DFT results

formula & method & remark & reaction energy (each species adsorbed separately) [eV] \\
\hline
elementary step CH₃CCHC(CH₂)O* → CH₃CCHCCH₂* + O* at the Ni/Si-terminated (111) surface of NiSi & r²SCAN+rVV10//rev-vdW-DF2 & not checked against measurements & -1.45 \\